Computed values

Compound	Case	Functional	Remark	Transition level above valence band of 4H-SiC (+2/+1) [eV]
Si substituting for C close to the interface between SiO2 and 4H-SiC(1-100)	4-fold Si-coordinated site in 4H-SiC, 5.6 Å away from interface 2	HISS	one site in one model; one charge is only metastable; the same calculation in HSE06 missed its lab check	-0.14